Simulation summary

[rVV10] FeNiPd7 in Fmm2: average DOS within approximately ±0.4 eV of the Fermi level = 1.046 states/eV per atom, spin polarisation near the Fermi level = -35.36 %, largest local magnetic moment (spin contribution) = 3.199 μ_B
[HSE] Ga₂B₂AsBi₃ in C2: volume = 23 Å³ per atom
[GGA-PBEsol] cesium hexachlororuthenate in Fm3̄m: magnetic moment = 0.2 Bohr magnetons per atom
[GGA-PBEsol] SrZrO₂Te in P4mm (remark: doubtful): directionally averaged hole effective mass (harmonic mean) = 0.798 mₑ